DFT results

Cu2HgSnSe2S2 [Fmm2, no. 42]
functional: r2SCAN meta-GGA
mean atomic volume: 23.0 Å3/atom

BSe [R3m, no. 160]
functional: rVV10
mean atomic volume: 16.7 Å3/atom